DFT results

## LaZrTaN$_3$ (space group P2$_1$/m)
r²SCAN results
lattice constant a: 5.803 Å
lattice constant b: 3.317 Å
lattice constant c: 8.569 Å

## Ge2SSe3 (space group Cm), As substituting for Se (site 3 of 3), 5.56% As
HSE06+D3(BJ) results
theoretical widest gap near the Fermi level: 1.664 eV
theoretical gap between filled and empty levels: 1.664 eV
net spin moment of the cell: 1 μB
largest spin moment on one atom: 0.404 μB

## ZrNb$_3$CN$_3$ (space group P3m1), O-for-N substitution (site 1 of 3), sublattice concentration 1/12
r²SCAN results
lattice constant a: 3.047 Å
lattice constant c: 11.07 Å
mean distance from the doped site to its 6 nearest neighbours: 2.285 Å
change in volume per atom: 0.227 %

## KTe$_3$O$_6$F (space group R-3), neutral F-site vacancy, 44-atom supercell
r2SCAN+D4 results
net spin moment of the cell: 1 μB
largest spin moment on one atom: 0.033 μB